First-principles data

DFT (r2SCAN) run on Y4SbTe4 (I4/m) finished: magnetic moment = 0.0 μB/atom
r2SCAN+rVV10 run on Mg2SnS4 (Fd-3m) finished: magnetic moment = 0.0 μB/atom
r2SCAN+U run on W₇PoO₂₄ (P1) finished: magnetic moment = 0.0 μB/atom
r2SCAN+rVV10 run on Ga4AlN5 (Cmc21) finished: magnetic moment = 0.0 μB/atom